Calculated properties

* SiH3CH3* → SiH2CH3* + H* step on Co/Si-terminated CoSi(100) carrying 1.3 preadsorbed N,N'-diisopropylacetamidinate (iPr-amd) ligands per nm², 1.56 nm² cell, iPr-amd: N,N'-diisopropylacetamidinate: harmonic transition-state theory on optB88-vdW//rev-vdW-DF2 (remark: the same calculation in rev-vdW-DF2 missed its lab check on clean surfaces' barriers) log10 of the reverse reaction rate per site in s⁻¹ at unit coverages and 300 °C 8.4, common logarithm of the reaction probability per surface collision from the gas phase at 300 °C, layer blocking not included 0.0
* protolysis reaction PtF6(g) + (CH3)2NNH2(g) → Pt(CH3N(CH3)NH)F5(g) + HF(g): ωB97X-D3(BJ) S(TS) − ΣS(isolated starting reactants) at 298 K and 1 bar for step 2 of 2 on the singlet path -136.2 J/(mol K), ZPE(TS) − ΣZPE(separated reactants) for step 2 of 2 on the singlet path -3.3 kJ mol⁻¹
* cubic Rh (Fm-3m), brittle cleavage along a (111) sheet of Ru solutes occupying Rh lattice sites, 1 Ru per 4 primitive in-plane unit cells (planar density 4.0 × 10¹⁴ cm⁻²), electrically neutral cell, fracture plane between layers initially 2.19 Å apart: r2SCAN (remark: this method missed its lab check; may be of another magnetic state; r2SCAN probably overstates the clean faces' magnetism) change in relaxed cleavage energy per ruthenium atom (energy of segregation from the crystal to the cleaved surface, negative means embrittlement) 0.26 eV, relative change in relaxed W_sep vs. the pure crystal 3.6 %
* a free-standing (001) film of 6 cation layers cut from antipolar orthorhombic (Pbca) Hf0.5Zr0.5O2, indexed on a 10.0 × 5.2 × 5.1 Å cell, Hf and Zr in alternate planes, with 2 HF taken up on each face per 53 Å² cell: r²SCAN+rVV10 (remark: not checked against measurements; sensitive to the arrangement of H) absolute value of the vacuum-level discontinuity across the film 0.00 eV
* H2O2-mediated Hf–O bond scission in the HfO2 model cluster Hf(OH)F2-OHf(OH)3 in water without cleavage of the etchant's O–O bond, microsolvated by 3 extra waters, 1 mol/L etchant, metal binds the entering ligand first: PBE0-D3(BJ)/SMD//B3LYP-D4 (remark: this method missed its lab check; in ωB97M-V/SMD it lies below a neighboring minimum, so is no barrier from that side; includes the metal's uptake of water; the metal may hold too few waters; forms with a further bridge, which can be much lower, were left out) G_rel of the 2nd TS (H transfer, 25 °C, reference: reactants at infinite separation) -88.7 kJ mol⁻¹
* slab model of the monoclinic ZrO2 (-111) surface (P21/c, free-standing, 6 cation layers), with 2 H2O taken up on each face, doped with 1 La for Zr and 1 interstitial H per 44 Å² cell, dopants in the middle layers: r²SCAN+rVV10 (remark: not checked against measurements; sensitive to the arrangement of H) vacuum-level step change abs(ΔE_vac(doped) − ΔE_vac(undoped)) 0.36 eV
* SiH2I2 + SiF2 → SiHF2SiHI2 (insertion, gas phase): PW6B95-D3(BJ)//ωB97X-D3(BJ) molar reaction enthalpy Δ_rH at T = 298 K -125.4 kJ mol⁻¹
* hydroxylated monoclinic ZrO2(-111), with 4.5 bridging OH per nm², surface Zr atom (bonded to 6 O, and to C of the adsorbate; 1.2 Å below the adsorbate-free surface's top heavy atom) beside intact adsorbed MgCp2, coverage 0.75 per nm²: r²SCAN on r²SCAN+rVV10 geometries (remark: partly dissociated, with a bond stretched by over 18%; a bond of the surface opens; less sure, as electrons probably drifted into a level that the hole pulls down) Bader charge on Zr in the core-hole state, including the charge of the hole 2.60 e
* aqueous conversion of [Sn(C6H6O7)(H2O)2] (square pyramidal, singlet, ligand bound by 1 alcohol OH and 2 carboxyl O, protonated at carboxyl O and coordinated alcohol O) to [Sn(C6H6O7)(H2O)] (seesaw, singlet, ligand bound by 1 alcohol O and 2 carboxyl O, protonated at carboxyl O ×2), balanced by liquid water; ligand, in any protonation state: citrate: ωB97M-V/SMD//B3LYP-D4 with 12 explicit outer waters and a learned potential's vibrations (remark: not checked against measurements; unsure by about 10 kJ/mol) standard Gibbs energy change (ΔG°, 25 °C) 14.0 kJ mol⁻¹
* amorphous ternary oxide containing indium and gallium in a mole ratio of 2 to 1, O atom (neighbours Ga at 1.82 Å (which has 5 O), In at 2.08 Å (5 O), In at 2.27 Å (5 O); 3.35 Å from the defect) at an O vacancy with one H 2.7 Å away (charge 0; as H on metal; the missing O was bonded to 2 In and 2 Ga; the metals nearest to the vacant site are In at 1.9 Å, Ga at 2.1 Å, In at 2.2 Å, Ga at 2.5 Å and Ga at 3.6 Å): LAK on r²SCAN geometries (remark: a learned potential made the glass; this form is never the stable one in HSE06) local s spin magnetization inside the PAW sphere 0.004 electrons, l = 1 projected spin population in the atom's PAW augmentation sphere 0.037 electrons
* gas-phase oxidative addition CoCp(CO) + HBr → CoHCpBr(CO): ωB97M-V//ωB97X-D3(BJ) (remark: this method missed its lab check on activation energies) activation enthalpy at 298 K relative to the separated reactants on the triplet surface 13.3 kJ mol⁻¹
* amorphous oxide with a metal composition of In:Ga:Zn = 1:3:6, O atom (bonded to 1 Ga and 3 Zn; 3.67 Å from the defect) at an O vacancy (charge +2; the missing O was bonded to 1 In and 3 Zn; nearest metals Zn at 2.2 Å, Zn at 2.2 Å, Zn at 2.3 Å, In at 2.4 Å and Zn at 3.0 Å): LAK on r²SCAN geometries (remark: such values missed their lab check; a learned potential made the glass; includes a lasting rearrangement of the glass) ¹⁷O QCC (C_Q) -1.76 MHz